Compound	System	Theory	Remark	Result
non-crystalline Al2O3 with 7.2 surface OH groups per square nanometer	reaction O-H* + Ru(EtCp)2 → O-Ru(EtCp)* + EtCpH (Ru(EtCp)2 = bis(ethylcyclopentadienyl)ruthenium) at a full inhibitor layer of bis(dimethylamino)dimethylsilane (bound by SiMe2(NMe2)2 + H* → SiC4H12N* + C2H7N; 1.8 per nm²), less one molecule per cell,, 1.11 nm² cell	optB88-vdW//r2SCAN+rVV10	not checked against measurements; one patch of a glass that a learned potential made; the slab has a lower form	E(adsorbed products) − E(separated reactants) 0.03 eV; ΔE, separated reactants → separated products 1.22 eV
gas-phase dissociative ionization e⁻ + In(O)Me → InO + CH3⁺ + 2 e⁻	-	r2SCAN-D4//ωB97X-D3(BJ)	not checked against measurements	thermochemical onset at 0 K 12.31 eV
clean (0001) surface of ruthenium	C atom (bonded to 3 H and O; one of 4 alike) of intact adsorbed Hf(OMe)4, coverage 0.99 per nm²	PBEsol ΔSCF on r2SCAN+rVV10 geometries	not checked against measurements; the hole is probably overscreened in this small cell; a charge-transfer final state, so the main line may lie higher	core-level C 1s binding-energy shift (relative to C bonded to 3 H and O in gaseous Hf(OMe)4, after adding the adsorbate-free surface's work function) -0.21 eV
c-Si	Cd_Si, charge +1, spin 3/2, about Td symmetry, nucleus: Si with 4 Si at 2.35 to 2.36 Å, 5.97 Å from the atom with the most spin, mean of 12 alike	r2SCAN on HSE06 geometries	the isotropic part lacks core polarization	²⁹Si isotropic hf coupling (A_xx + A_yy + A_zz)/3 -5.62 MHz; A_dip(²⁹Si) (A∥ = A_iso + 2A_dip) -1.65 MHz
electron-impact ion-pair formation from gas-phase As(NH2) giving As⁺ + NH2⁻	-	ωB97M-V//ωB97X-D3(BJ)	not checked against measurements; a ground state's spin is unsure; an atom's spin-orbit lowering may be too small	thermochemical onset at 0 K 11.58 eV
O vacancy with added N near the amorphous SiO2/amorphous InGaZnO4 interface (model 2)	1.8 Å into the amorphous SiO2 from interface 2	HSE	one site in one model; not checked against measurements	reaction energy for defect passivation using N2 molecules as source or sink of atoms, Fermi level at the middle of the amorphous InGaZnO4 band gap (exothermic negative) 3.36 eV; defect passivation energy using NH3 precursor, 3/2 H2 released, mid-gap Fermi level of amorphous InGaZnO4 (negative = energy released) 4.47 eV
clean (110) surface of molybdenum	surface Mo atom (bonded to H and 10 Mo; level with the adsorbate-free surface's top heavy atom; one of 2 alike) beside the adsorbed product of the step BH3 → BH2* + H*, coverage 0.89 per nm²	r2SCAN ΔSCF on r2SCAN+rVV10 geometries	its lab check passed, but had no case like this; the product may have lower forms	binding energy of the Mo 3d5/2 photoemission line (zero at the Fermi level, calibrated using one measured line) 227.73 eV; E_B(Mo 3d5/2) − E_B(substrate Mo 3d5/2) -0.17 eV; initial-state contribution to the Mo 3d5/2 core-level shift relative to the substrate peak -0.03 eV; final-state (screening) contribution to the Mo 3d5/2 binding energy shift from the substrate line -0.14 eV
overlayer of NH3 on the N-terminated (10-11) surface of ε-TaN	1.12 nm² cell	rev-vdW-DF2	-	work function at a coverage of 0.9 per nm² 3.48 eV; adsorbate Bader charge, averaged over the adlayer, at 0.9 adsorbates/nm² 0.08 e; work function at a coverage of 3.6 per nm² 1.97 eV; adsorbate Bader charge, averaged over the adlayer, at 3.6 adsorbates/nm² 0.01 e; work function at a coverage of 4.5 per nm² 1.96 eV; adsorbate Bader charge, averaged over the adlayer, at 4.5 adsorbates/nm² -0.02 e